Computed values

## bare Si(100) p(2×2) surface with tilted dimers, surface Si atom (bonded to 3 Si, and to Cl of the adsorbate; 0.3 Å below the adsorbate-free surface's top heavy atom) beside reacted ClF3 (split into Cl (on Si) and 3 × F (on Si)), coverage 0.85 per nm²
r2SCAN on r2SCAN+rVV10 geometries results
remark: other products may be lower
ground-state QTAIM charge of Si: 0.64 e
final-state Bader charge of Si, including the core-hole charge: -0.51 e

## 4H-SiC [P63mc], F on C's site next to a vacancy of C, 4H polytype, charge +1, on the C site with 4 Si at 1.89 Å and the C site with 4 Si at 1.88 to 1.90 Å, atom: Si with 1 F at 1.64 Å, 2 C at 1.83 Å and 1 Si at 2.43 Å, 1.6 Å from the defect
r2SCAN results
Si Bader charge q (ground state): 1.97 e
change in Si Bader charge relative to the perfect crystal: -0.76 e

## SiO2(101) (α-cristobalite, single SiOH: 4.9 nm⁻²), Si atom (in Cl4Si2; bonded to 3 Cl and Si) of the adsorbed product of the step O-Si(SiCl3)Cl2* + H → O-Si(SiCl3)Cl* + HCl (earlier: Si2Cl6 binds at O-H and loses Cl as HCl; SiCl3 = trichlorosilyl), coverage 0.61 per nm²
r2SCAN on r2SCAN+rVV10 geometries results
remark: the product may have lower forms
ground-state QTAIM charge of Si: 2.06 e
final-state Bader charge of Si, including the core-hole charge: 1.38 e
screening electrons gained by the adsorbate with the core hole (Bader count, which overstates charge transfer): 0.10

## bare β-Si3N4 (0001) surface, surface Si atom (bonded to 3 N, and to O of the adsorbate; 0.2 Å below the adsorbate-free surface's top heavy atom) beside intact adsorbed CO, coverage 0.67 per nm²
r2SCAN on r2SCAN+rVV10 geometries results
remark: the surface is metastable, as it has a lower form
ground-state QTAIM charge of Si: 3.04 e
final-state Bader charge of Si, including the core-hole charge: 2.87 e